Calculated properties

According to r²SCAN+rVV10, monoclinic RbAuBr3 (No. 12) has an electron effective mass for density of states calculations of 0.99 m_0, an effective DOS N_c (T = 300 K) of 2.5e+19 per cm³, a CB1–CB2 separation of 3.05 eV, a m_h of 0.32 m_0, a hole density-of-states effective mass of 0.76 m_0 and a VB effective density of states at room temperature of 1.7e+19 per cm³.
At the r²SCAN+U+rVV10 level, monoclinic Co(AsF3)2(AsF6)2 (No. 14) shows an electron effective mass for density of states calculations of 22 m_0, an effective DOS N_c (T = 300 K) of 2.6e+21 per cm³, a gap to the next-higher conduction band in the same spin channel of 0.00 eV, an exchange splitting between the conduction band minima of the two spin channels of 0.89 eV, a hole density-of-states effective mass of 20 m_0 and a VB effective density of states at room temperature of 2.2e+21 per cm³.